DFT results

At the rev-vdW-DF2//r2SCAN+rVV10 level, InCl3 adsorbed on bare amorphous InGaZnO4 (coverage 0.86 per nm², intact) (remark: not checked against measurements; one small patch, and a learned potential made the glass; counts from the monomer, though the vapour can be largely dimers) shows an adsorption energy (negative if bound) of -2.91 eV.

At the r2SCAN+rVV10 level, Ti(NEtMe)4 adsorbed on α-cristobalite SiO2(101) with 4.9 single silanols per nm² (molecular adsorption, coverage 0.61 nm⁻²) (remark: this method missed its lab check; at best metastable, as a reacted form is lower in r2SCAN+rVV10) shows an adsorption energy (negative if bound) of -1.26 eV.

At the ωB97M-V//r2SCAN+rVV10 level, Me2S adsorbed on hydroxylated α-Al2O3(0001), with 15.3 bridging OH per nm² (molecular adsorption, coverage 0.73 nm⁻²) (remark: not checked against measurements) shows an adsorption energy (negative if bound) of -0.53 eV.

At the RPBE-D3//r2SCAN+rVV10 level, GaMe3 adsorbed on bare bixbyite Y2O3(111) (coverage 0.52 per nm², intact) (remark: not checked against measurements) shows an adsorption energy (negative if bound) of -1.71 eV.

At the HSE06-D3//r2SCAN+rVV10 level, GaEt3 adsorbed on a free monolayer of h-BN (coverage 0.74 per nm², intact) (remark: not checked against measurements) shows an adsorption energy (negative if bound) of -0.72 eV.

According to r2SCAN+rVV10//rev-vdW-DF2, atomic Br adsorbed on Si-terminated ZrSi2(021) (axes c < a < b) (remark: the same calculation in rev-vdW-DF2 missed its lab check) has an adsorption energy (negative if bound) of -3.60 eV and a formation energy (against HBr(g) and H2(g)) of -1.91 eV.

According to optB88-vdW//rev-vdW-DF2, atomic I adsorbed on Rh(111) (remark: the same calculation in rev-vdW-DF2 missed its lab check) has an adsorption energy (negative if bound) of -3.31 eV and a formation energy (against HI(g) and H2(g)) of -2.23 eV.

At the rev-vdW-DF2 level, cyclo[CH2CH2CH2CH2CH2] adsorbed on Al/Rh-terminated RhAl(110) (remark: this method missed its lab check) shows an adsorption energy (negative if bound) of -0.59 eV and a formation energy (against CH4(g) and H2(g)) of 2.87 eV.

According to HSE06-D3//r2SCAN+rVV10, CF2 adsorbed on 4H-SiC(0001), with one H on each top Si atom (coverage 1.02 per nm², intact) (remark: not checked against measurements; at best metastable, as a reacted form is lower in r2SCAN+rVV10) has an adsorption energy (negative if bound) of -0.12 eV.

According to rev-vdW-DF2//r2SCAN+rVV10, TaF5 adsorbed on the amorphous HfO2 surface carrying 6.7 OH per square nanometre (molecular adsorption, coverage 0.84 nm⁻²) (remark: not checked against measurements; one small patch, and a learned potential made the glass; counts from the monomer, though the vapour can be largely dimers) has an adsorption energy (negative if bound) of -1.95 eV.

At the HSE06-D3//r2SCAN+rVV10 level, Zr(NEtMe)4 adsorbed on fluorinated wurtzite ZnO(10-10), with 11.9 F per nm² (molecular adsorption, coverage 0.50 nm⁻²) (remark: not checked against measurements; the surface is metastable, as it has a lower form; a bond of the surface opens) shows an adsorption energy (negative if bound) of -2.78 eV.

At the rev-vdW-DF2 level, CpH* on IrAl(110) (Al/Ir termination) (remark: this method missed its lab check) shows an adsorption energy (negative if bound) of -2.08 eV and a formation energy (against CH4(g) and H2(g)) of 3.92 eV.

According to rev-vdW-DF2, adsorbed Al(CH3CH(CH2)CH3)I2 on the Al-terminated (110) facet of Al3Ta (remark: this method missed its lab check) has an adsorption energy (negative if bound) of -2.33 eV and a formation energy (against Al(s), CH4(g), HI(g) and H2(g)) of -1.73 eV.

According to vdW-DF2, TaCl5 adsorbate on a clean TiN(100) substrate (molecular adsorption, coverage 0.86 nm⁻²) (remark: the same calculation in r2SCAN+rVV10 missed its lab check) has an adsorption energy (negative if bound) of -3.41 eV.

At the RPBE//rev-vdW-DF2 level, AlF3 adsorbed on the Mo (111) facet (remark: the same calculation in rev-vdW-DF2 missed its lab check) shows an adsorption energy (negative if bound) of -2.52 eV and a formation energy (against Al(s), HF(g) and H2(g)) of -6.03 eV.

According to optB88-vdW//rev-vdW-DF2, Co(CO)3(NO) adsorbed on Co/Si-terminated CoSi(100) precovered with 20.5 Co per nm² (1.17 nm² cell) (remark: the same calculation in rev-vdW-DF2 missed its lab check on clean surfaces; an adsorbed state may be short-lived; it may split as it lands) has an adsorption energy (negative if bound) of -3.62 eV.

At the r2SCAN+rVV10//rev-vdW-DF2 level, atomic I adsorbed on Ni-terminated δ-Ni2Si(100) (axes b < a < c) precovered with 6.7 I per nm² (surface cell area 1.05 nm²) (remark: the same calculation in rev-vdW-DF2 missed its lab check on clean surfaces) shows an adsorption energy (negative if bound) of -2.29 eV and a change in adsorption energy from the clean surface (positive if weaker) of 0.95 eV.

At the r2SCAN+rVV10 level, SiCl4 adsorbed on hydroxylated monoclinic ZrO2(-111) with 4.5 × 10¹⁴ bridging OH per cm² (molecular adsorption, coverage 0.75 nm⁻²) (remark: not checked against measurements; partly dissociated, with a bond stretched by over 18%; a bond of the surface opens) shows an adsorption energy (negative if bound) of -2.27 eV.

According to rev-vdW-DF2//r2SCAN+rVV10, MoO2Cl2 on hydroxylated β-phase Ga2O3(010), 5.8 terminal and 5.8 bridging OH per nm² (molecular adsorption, coverage 0.73 nm⁻²) (remark: not checked against measurements) has an adsorption energy (negative if bound) of -1.29 eV.

At the vdW-DF2 level, AlCl3 adsorbate on a clean ZrN(100) substrate (molecular adsorption, coverage 0.73 nm⁻²) (remark: the same calculation in r2SCAN+rVV10 missed its lab check; counts from the monomer, though the vapour can be largely dimers) shows an adsorption energy (negative if bound) of -2.78 eV.

At the r2SCAN+rVV10 level, O3 adsorbed on fluorinated rutile SnO2(110), with 4.7 terminal F and 4.7 bridging F per nm² (coverage 0.78 per nm², intact) (remark: not checked against measurements; depends on the slab's thickness) shows an adsorption energy (negative if bound) of -0.36 eV.

According to optB88-vdW//rev-vdW-DF2, N2O on Ru(0001) precovered with 1.3 ethylbenzene molecules per nm² (1.59 nm² cell, PhEt: ethylbenzene) (remark: the same calculation in rev-vdW-DF2 missed its lab check on clean surfaces) has an adsorption energy (negative if bound) of -1.45 eV.

According to ωB97M-V//r2SCAN+rVV10, benzene adsorbed on diamond(100)-(2×1), with one H on each dimer atom (molecular adsorption, coverage 0.99 nm⁻²) (remark: not checked against measurements) has an adsorption energy (negative if bound) of -0.49 eV.

According to RPBE//rev-vdW-DF2, SiCl3CH3 on Si-terminated hexagonal MoSi2(10-11) (remark: the same calculation in rev-vdW-DF2 missed its lab check) has an adsorption energy (negative if bound) of 0.20 eV and a formation energy (against CH4(g), SiH4(g), HCl(g) and H2(g)) of -1.76 eV.

According to rev-vdW-DF2//r2SCAN+rVV10, MoCl5 adsorption on NH2- and H-covered Si(100)-2×1, one NH2 and one H per dimer, all NH2 on the same side of the row (molecular adsorption, coverage 0.85 nm⁻²) (remark: not checked against measurements; partly dissociated, with a bond stretched by over 18%; a bond of the surface opens) has an adsorption energy (negative if bound) of -1.42 eV.

According to RPBE//rev-vdW-DF2, CH3NH2 adsorbed on Al-terminated θ-CuAl2(001) (remark: the same calculation in rev-vdW-DF2 missed its lab check) has an adsorption energy (negative if bound) of -0.64 eV and a formation energy (against CH4(g), NH3(g) and H2(g)) of 0.52 eV.

According to HSE06-D3//r2SCAN+rVV10, HCl adsorbed on amorphous Si3N4 with 4.3 NH2 and 4.3 NH per nm² (coverage 0.86 per nm², intact) (remark: not checked against measurements; one small patch, and a learned potential made the glass; the surface is metastable, as it has a lower form; at best metastable, as a reacted form is lower in r2SCAN+rVV10) has an adsorption energy (negative if bound) of -0.27 eV.

According to ωB97M-V//r2SCAN+rVV10, fluorine atom adsorbed on an amorphous Ta2O5 film surface with 4.7 × 10¹⁴ OH/cm² (surface coverage 0.79 /nm²) (remark: not checked against measurements; one small patch, and a learned potential made the glass; the surface is metastable, as it has a lower form) has an adsorption energy (negative if bound) of -2.07 eV and an adsorption energy (against half a free F2 molecule) of -1.26 eV.

According to r2SCAN+rVV10 in VASP, NH3 adsorbed on bare GaSb(110) (coverage 0.63 per nm², intact) (remark: this method missed its lab check) has an adsorption energy (negative if bound) of -1.21 eV.

According to optB88-vdW//rev-vdW-DF2, cyclo[CH(SiH3)CHCHCHCH] adsorbed on Si-terminated Mo3Si(110) (remark: the same calculation in rev-vdW-DF2 missed its lab check) has an adsorption energy (negative if bound) of -1.85 eV and a formation energy (against SiH4(g), CH4(g) and H2(g)) of 4.11 eV.

According to rev-vdW-DF2, adsorbed CH2CHNH2 on Ni–Si-terminated NiSi(010) (lattice constants ordered b < a < c) (remark: this method missed its lab check) has an adsorption energy (negative if bound) of -2.40 eV and a formation energy (against CH4(g), NH3(g) and H2(g)) of 0.39 eV.

According to ωB97M-V//r2SCAN+rVV10, aniline adsorbed on chlorinated rutile TiO2(110), with 2.6 terminal Cl and 2.6 bridging Cl per nm² (molecular adsorption, coverage 0.87 nm⁻²) (remark: not checked against measurements; depends on the slab's thickness) has an adsorption energy (negative if bound) of -1.82 eV.